Computed values

Formula & Symmetry & Theory & Formation energy [eV/atom] & experiment \\
\hline
TlFeP$_{3}$O$_{9}$ & P1 & r2SCAN+U & -2.22 & - \\
BaAgAuSb2 & P4/nmm & r2SCAN+rVV10 & -0.64 & - \\
Ti$_{8}$Ni$_{3}$Ru & P4/mmm & r2SCAN & -0.34 & - \\
Pt$_{2}$AuIn$_{4}$ & R$\bar{3}$m & r2SCAN & -0.50 & - \\
CrRh$_{3}$ & P6$_{3}$/mmc & r2SCAN & -0.13 & - \\
Li$_{3}$NpTi$_{2}$Se$_{6}$ & C2/m & r2SCAN & -1.50 & - \\
Pb2CoPuO6 & C2/m & r2SCAN+U & -1.82 & - \\
Ba$_{2}$Sr$_{3}$Ga$_{5}$Sn & P$\bar{6}$m2 & r2SCAN & -0.60 & - \\
Ag5UCl12 & P-1 & r2SCAN+rVV10 & -1.08 & - \\
La$_{2}$Au$_{6}$Ga$_{3}$ & R$\bar{3}$c & r2SCAN & -0.68 & - \\
MgAu$_{5}$Ga & P4/mmm & r2SCAN & -0.28 & - \\
Cs$_{2}$MoSe$_{4}$ & Pnma & r2SCAN+rVV10 & -1.04 & - \\
BaAgCrTe$_{3}$ & P2$_{1}$/m & r2SCAN+rVV10 & -0.89 & - \\
Cs5AgBr4 & I4/mmm & r2SCAN+rVV10 & -1.56 & - \\
La2Rh4ZnGa3 & P-4m2 & r2SCAN & -0.83 & - \\
V$_{11}$Co & Immm & r2SCAN & -0.05 & - \\
SrNb$_{6}$Sn$_{6}$ & P6/mmm & r2SCAN & -0.26 & - \\
Er$_{5}$Si$_{3}$C & P6$_{3}$/mcm & r2SCAN & -0.75 & - \\
RhPd3Ge2 & Pmc21 & r2SCAN & -0.50 & - \\
tetragonal HoFe₂Si₂ & No. 139 & r2SCAN & -0.59 & - \\
KNa2AlH6 & R3 & r2SCAN & -0.24 & - \\
Zr$_{2}$Si (dizirconium silicide) & I4/mmm & r2SCAN & -0.73 & Zr2Si (CuAl2 type, I4/mcm): formation enthalpy -0.723 eV/atom (298 K) \\
Cs2Pa3UO12 & R-3m & r2SCAN & -3.28 & - \\
Tl$_{2}$GeOS$_{2}$ & P$\bar{1}$ & r2SCAN+rVV10 & -0.79 & - \\